Q: What does optB88-vdW give for a (110)-oriented surface of MgNb₂Ir₃ [P4/mmm, #123] (6.2 Å thick)?
A: The near-Fermi-level density of states (DOS, window half-width ≈ 0.2 eV) is 0.703 states/eV per atom.

Q: What does WC give for PtAgCu₂ [I4/mmm, #139]?
A: The near-Fermi-level density of states (DOS, window half-width ≈ 0.2 eV) is 0.269 states/eV per atom and the mean carrier speed at the Fermi energy is 9.014 10⁵ m/s.

Task: estimate the r2SCAN+SOC result for a (110)-oriented surface of SrPt₂In₂ [C2/m, #12] (12.1 Å thick).
Answer: near-Fermi-level density of states (DOS, window half-width ≈ 0.2 eV) 0.494 states/eV per atom

Task: estimate the DFT (LDA) result for a (111)-oriented surface of Rb₂TaCl₆ [Fm-3m, #225] (11.5 Å thick).
Answer: near-Fermi-level density of states (DOS, window half-width ≈ 0.2 eV) 1.128 states/eV per atom

Q: What does DFT-PBEsol give for the (110) surface of SrCaAuAg [F-43m] (5.2 Å film) (remark: doubtful)?
A: The near-Fermi-level density of states (DOS, window half-width ≈ 0.2 eV) is 0.711 states/eV per atom.

Task: estimate the DFT-r2SCAN result for the (001) surface of Au8CuIn2 [Immm] (11.8 Å film).
Answer: near-Fermi-level density of states (DOS, window half-width ≈ 0.2 eV) 0.352 states/eV per atom

Task: estimate the DFT-PBEsol result for a (100)-oriented surface of ZrIrCu [Cmcm, #63] (4.2 Å thick).
Answer: near-Fermi-level density of states (DOS, window half-width ≈ 0.2 eV) 0.762 states/eV per atom

Task: estimate the DFT-r2SCAN result for the (110) surface of Fe3Ge [Fm-3m] (4.0 Å film).
Answer: near-Fermi-level density of states (DOS, window half-width ≈ 0.2 eV) 1.019 states/eV per atom, electron spin polarization in an energy window around EF -45.37 % and largest atomic spin magnetic moment 2.927 μ_B

Task: estimate the optB88-vdW result for TaSe₂ (tantalum(IV) selenide) [R-3m, #166].
Answer: near-Fermi-level density of states (DOS, window half-width ≈ 0.2 eV) 0.612 states/eV per atom and mean carrier speed at the Fermi energy 4.390 10⁵ m/s

Task: estimate the DFT-r2SCAN result for Co₂N (dicobalt nitride) [P-31m, #162].
Answer: near-Fermi-level density of states (DOS, window half-width ≈ 0.2 eV) 0.898 states/eV per atom

Task: estimate the DFT-r2SCAN result for ScSeS [P2₁, #4] (remark: doubtful: the cell's symmetry or starting geometry may have kept it from a lower structure).
Answer: near-Fermi-level density of states (DOS, window half-width ≈ 0.2 eV) 0.000 states/eV per atom

Q: What does DFT (LDA) give for a (010)-oriented surface of ScTeSe [Cmcm, #63] (21.7 Å thick) (remark: doubtful)?
A: The near-Fermi-level density of states (DOS, window half-width ≈ 0.2 eV) is 0.629 states/eV per atom.

Task: estimate the DFT-r2SCAN result for a (110)-oriented surface of NbRuNiAl [F-43m, #216] (10.7 Å thick).
Answer: near-Fermi-level density of states (DOS, window half-width ≈ 0.2 eV) 0.814 states/eV per atom

Q: What does DFT-r2SCAN give for a thin (100)-oriented layer of CrRh₈ (approximately 8 Å thick, {110} in cubic notation, with gold replacing the outermost rhodium) (remark: doubtful)?
A: The near-Fermi-level density of states (DOS, window half-width ≈ 0.2 eV) is 1.058 states/eV per atom, the electron spin polarization in an energy window around EF is 26.53 % and the largest atomic spin magnetic moment is 2.795 μ_B.

Task: estimate the DFT-PBEsol result for the (100) surface of SrZn2Sn2 [P21/m] (14.0 Å film) (remark: doubtful).
Answer: near-Fermi-level density of states (DOS, window half-width ≈ 0.2 eV) 0.282 states/eV per atom

Task: estimate the r2SCAN+SOC result for the (10-10) surface of Zr3Ti3SiAs2 [P-62m] (17.9 Å film).
Answer: near-Fermi-level density of states (DOS, window half-width ≈ 0.2 eV) 0.657 states/eV per atom

Task: estimate the DFT-r2SCAN result for a (10-10)-oriented surface of Mo₂PtC [P-3m1, #164] (7.5 Å thick).
Answer: near-Fermi-level density of states (DOS, window half-width ≈ 0.2 eV) 0.614 states/eV per atom

Task: estimate the OFR2 result for Ba₂AgAuAs₂ [P-6m2, #187].
Answer: near-Fermi-level density of states (DOS, window half-width ≈ 0.2 eV) 0.027 states/eV per atom

Q: What does r2SCAN+D3(BJ)-ATM give for a (010)-oriented surface of La₃Pt₂Ge₄ [C2/m, #12] (6.5 Å thick)?
A: The near-Fermi-level density of states (DOS, window half-width ≈ 0.2 eV) is 0.587 states/eV per atom.

Task: estimate the HSEsol result for a (101)-oriented surface of Sc₃Zn₂In [P4/mmm, #123] (9.5 Å thick).
Answer: near-Fermi-level density of states (DOS, window half-width ≈ 0.2 eV) 0.616 states/eV per atom

Q: What does PBEsol+U give for CaPuO₄ [R-3m, #166] (remark: doubtful)?
A: The near-Fermi-level density of states (DOS, window half-width ≈ 0.2 eV) is 0.244 states/eV per atom and the electron spin polarization in an energy window around EF is 100 %.

Task: estimate the DFT-HSE06 result for the (010) surface of WCrO4 [Cmmm] (10.0 Å film) (remark: not the ground state).
Answer: near-Fermi-level density of states (DOS, window half-width ≈ 0.2 eV) 0.144 states/eV per atom, electron spin polarization in an energy window around EF 82.12 % and largest atomic spin magnetic moment 2.705 μ_B

Task: estimate the AM05 result for a thin (101)-oriented layer of Cu₂Al₅ (approximately 8 Å thick) (remark: doubtful).
Answer: near-Fermi-level density of states (DOS, window half-width ≈ 0.2 eV) 0.340 states/eV per atom

Task: estimate the DFT-r2SCAN result for a (001)-oriented surface of TaNb₂O₆ [P4₂/mnm, #136] (13.1 Å thick).
Answer: near-Fermi-level density of states (DOS, window half-width ≈ 0.2 eV) 0.366 states/eV per atom

Task: estimate the rVV10 result for a free-standing 2D crystal of NbFe₂Te₃ [P2₁/m, #11] (thickness 1 layer).
Answer: near-Fermi-level density of states (DOS, window half-width ≈ 0.2 eV) 0.432 states/eV per atom, electron spin polarization in an energy window around EF -12.63 % and largest atomic spin magnetic moment 2.425 μ_B

Task: estimate the rMS-RPBEl result for a (0001)-oriented surface of Rh (metallic rhodium) [R-3m, #166] (4.4 Å thick).
Answer: near-Fermi-level density of states (DOS, window half-width ≈ 0.2 eV) 1.670 states/eV per atom

Q: What does DFT-HSE06 give for PdAu2In [I-4m2]?
A: The near-Fermi-level density of states (DOS, window half-width ≈ 0.2 eV) is 0.311 states/eV per atom and the mean carrier speed at the Fermi energy is 11.01 10⁵ m/s.

Q: What does DFT-HSE06 give for the (111) surface of Ba2IrO6 [Fm-3m] (14.0 Å film)?
A: The near-Fermi-level density of states (DOS, window half-width ≈ 0.2 eV) is 0.453 states/eV per atom.

Task: estimate the r2SCAN+D3(BJ) result for a (100)-oriented surface of Be₄B (tetraberyllium boride) [P4/nmm, #129] (10.0 Å thick).
Answer: near-Fermi-level density of states (DOS, window half-width ≈ 0.2 eV) 0.107 states/eV per atom

Q: What does OFR2 give for LaAu₂In₂ [I4/mmm, #139]?
A: The near-Fermi-level density of states (DOS, window half-width ≈ 0.2 eV) is 0.533 states/eV per atom.

Q: What does r2SCAN+SOC give for a (110)-oriented surface of RuPt₃ [P4/mmm, #123] (9.7 Å thick) (remark: doubtful)?
A: The near-Fermi-level density of states (DOS, window half-width ≈ 0.2 eV) is 1.198 states/eV per atom.

Q: What does DFT-PBEsol give for HfTiZnGa [I-4m2, #119]?
A: The near-Fermi-level density of states (DOS, window half-width ≈ 0.2 eV) is 0.780 states/eV per atom, the mean carrier speed at the Fermi energy is 3.380 10⁵ m/s, the shear modulus (VRH average) is 55.24 GPa, the Young's modulus (Voigt–Reuss–Hill average) is 144.4 GPa, the elastic stiffness coefficient c11 is 185.7 GPa and the elastic stiffness coefficient c12 is 81.07 GPa.